Sr2Zn3F10 (C2/m) by r2SCAN -> distance to the next valence band 0.00 eV